crystal  space group  system  theory  remark  result
tungsten sulfide WS₂  P6₃/mmc  +2.4% biaxial strain in the (0001) plane  PBE+D3(BJ)  -  strain along the (0001) plane normal -0.761 %
HfZrGe₂O₈  I-4  +3% biaxial strain in the (001) plane  PBE  -  avg. in-plane stress (+ = tension) 12.01 GPa
PbAl2TiO6  I-42m  -  PBE  doubtful  orientationally averaged effective hole mass (harmonic average) 0.869 mₑ
cesium copper bismuth chloride Cs₂CuBiCl₆  Fm-3m  at 4 GPa  r2SCAN+rVV10+SOC  -  average volume per atom 25.9 Å³ per atom
BC₂N  Pmm2  -  LDA  -  average volume per atom 5.7 Å³ per atom
AsNbSe₄  Cmmm  -  PBE  -  enthalpy of formation -0.25 eV atom⁻¹
Os₃NiSb₃As₅  Pm  -  AM05  doubtful: the average over energy may be far from the value at the Fermi level itself, and can even change the other way  electronic DOS in a window of about ±0.4 eV centered on the Fermi energy 0.280 states/eV per atom
intermetallic HfZrW₂Cr₂  Imm2  -  SevenNet-0 (machine-learned potential)  -  G_Hill 42.36 GPa; modulus of elasticity (Hill average) 118.6 GPa; polycrystalline Poisson's ratio ν (Hill average) 0.400; longitudinal sound speed in the polycrystalline material 4.580 km s⁻¹; S-wave velocity of the polycrystalline material 1.869 km s⁻¹; θ_D from elastic constants 245.3 K